Simulation summary

TaSbO4F2 in P-3m1 was studied in r2SCAN, where its cell volume per atom equals 14.8 Å³ per atom.

Within r2SCAN, YPt4Al in I4/mmm is found to have a cell volume per atom of 16.3 Å³ per atom.

MgCrZr2N4 in I4/mmm was studied in r2SCAN, where its cell volume per atom equals 11.0 Å³ per atom.

Al4Si3O12 in I222 was studied in r2SCANh, where its cell volume per atom equals 9.0 Å³ per atom.